Task: estimate the r²SCAN result for ZrNi4As2 (110) [No. 136] (top layer Zr2As2, then 2 Ni and, on the other side, top layer 2 Ni, then Ni2As).
Answer: mean surface energy 1.63 J/m² and mean tensile surface stress averaged over directions 2.7 N/m

Task: estimate the r2SCAN+rVV10 result for Sc2SbTe (10-11) [No. 194] (top layer Sc, then Sb and, on the other side, top layer Te, then Sc and Sb).
Answer: mean surface energy 0.99 J/m² and mean tensile surface stress averaged over directions 0.6 N/m

Task: estimate the r²SCAN result for CePt4In (111) [No. 216] (top layer a half layer of In, then Pt and, on the other side, top layer a half layer of In, then 3 Pt).
Answer: mean surface energy 1.44 J/m² and mean tensile surface stress averaged over directions 1.8 N/m

Q: What does r²SCAN give for double perovskite Sr2CuWO6 (001) (top layer O, then 2 Sr and, on the other side, top layer CuWO4, then O)?
A: The mean surface energy is 1.21 J/m², the filled surface states above valence top is 0.63 eV and the mean tensile surface stress averaged over directions is 1.4 N/m.

Task: estimate the r²SCAN result for the (110) surface of Y5Al2Sb [I4/mcm] (ending in half a plane of Y over Y2Sb2 and, on the other side, ending in half a plane of Y over Al).
Answer: mean surface energy 1.19 J/m² and mean tensile surface stress averaged over directions 1.0 N/m

Task: estimate the r²SCAN result for the (001) surface of Cu2In2O5 [Pna21] (ending in O over In).
Answer: mean surface energy 1.26 J/m² and mean tensile surface stress averaged over directions 0.7 N/m

Task: estimate the r²SCAN result for the (001) surface of Al7BN8 [Cm] (ending in N over Al2N and, on the other side, ending in AlBN2 over Al2N2).
Answer: mean surface energy 1.98 J/m², filled surface states above valence top 0.22 eV, empty surface states below conduction bottom 0.92 eV and mean tensile surface stress averaged over directions -1.5 N/m

Q: What does r²SCAN give for the (100) surface of SrTi2O5 [C2] (ending in O over Sr and, on the other side, ending in O over TiO)?
A: The mean surface energy is 0.89 J/m² and the mean tensile surface stress averaged over directions is 2.8 N/m.